Computed values

crystal, symmetry, case, theory, result
Nb6I13F, Aea2, (111) surface, r2SCAN+rVV10, surface energy per unit area 0.17 J/m^2
SrRh, I4_1/amd, -, r2SCAN meta-GGA, crystallographic density Dx 5.80 g/cm^3; E_hull (compound itself excluded from the hull) 7 meV/atom; cohesive energy Ec 3.84 eV per atom; N(EF) 0.53 per eV per atom